DFT results

CsCm₂Br₆ [No. 162] by r²SCAN+rVV10 → energy above hull 94 meV/atom, cohesive energy 3.92 eV/atom, density 4.96 g/cm³, net moment 0.00 μB per formula unit, formation energy with spin-orbit coupling -1.884 eV/atom
NiCoP₄O₁₂ [No. 15] by r²SCAN+U → energy above hull 0.0 meV/atom, density 3.41 g/cm³
Ba₆BiP₂I₃ [No. 12] by r²SCAN+rVV10 → electrons per atom (filled shells, Ba 5p) 6.0, band centre from the valence band top (filled shells, Ba 5p) -13.48 eV, electrons per atom (filled shells, Bi 6s) 1.8, band centre from the valence band top (filled shells, Bi 6s) -9.16 eV, electrons per atom (filled shells, Bi 6p) 5.0, band centre from the valence band top (filled shells, Bi 6p) -0.65 eV
Cr3W(PO4)6 [P1] by r²SCAN+U → electron density of states mass 5.5 m_e, effective density of conduction states at 300 K 3.2e+20 per cm³, distance to the next conduction band of its spin 0.01 eV, distance to the conduction bottom of the other spin 1.92 eV, hole mass 14 m_e, hole density of states mass 7.5 m_e
CoNiRhIr [No. 160] by r²SCAN → field gradient Vzz (Co) -1.13 ×10²¹ V/m², field gradient's asymmetry (Co) 0.00, quadrupole coupling size (Co) 11.4 MHz, highest NQR line (Co) 2.45 MHz, field gradient Vzz (Ni) 1.64 ×10²¹ V/m², field gradient's asymmetry (Ni) 0.00
Ti₂PtZn [No. 139] by r²SCAN → theoretical band gap 0.00 eV
Co3Ni2Pt2 [C2/m] by r²SCAN → elastic constant (C44) 140 GPa, elastic constant (C55) 86.0 GPa, elastic constant (C66) 127 GPa, elastic constant (C15) -35.7 GPa, elastic constant (C25) -3.2 GPa, elastic constant (C35) 11.8 GPa
Pu2Cl5 [C2/c] by r²SCAN+rVV10 → electron density of states mass 17 m_e, effective density of conduction states at 300 K 1.8e+21 per cm³, distance to the next conduction band of its spin 0.00 eV, distance to the conduction bottom of the other spin 1.96 eV, hole mass 44 m_e, hole density of states mass 14 m_e
AuNbS₂ [No. 194] by r²SCAN → mean Bader basin volume (Au) 23.4 Å³, mean Bader basin volume (Nb) 13.2 Å³, mean Bader basin volume (S) 19.3 Å³
VPN₃ [No. 38] by r²SCAN → permittivity at 633 nm (ε1) 6.1, permittivity at 633 nm (ε2) 5.7
Ca2LaGa4 [Immm] by r²SCAN → colour CIELAB (L*) 75, colour CIELAB (a*) 0.00, colour CIELAB (b*) 0.00, colour CIELAB (C*) 0.00
Ba₃Ni₄Ga₂ [No. 12] by r²SCAN → interband ε2 (3 eV) 8.6, interband ε2 (5 eV) 4.2